Computed values

Task: estimate the r²SCAN result for MgHfPd3 (space group Cm).
Answer: reflectance (λ = 450 nm) 49 %, reflectance (λ = 550 nm) 48 %, reflectance (λ = 633 nm) 46 % and reflectance (λ = 650 nm) 46 %